Simulation summary

* Sc4PTe4 (C2/m): DFT-r2SCAN atomic volume 26.0 Å^3/atom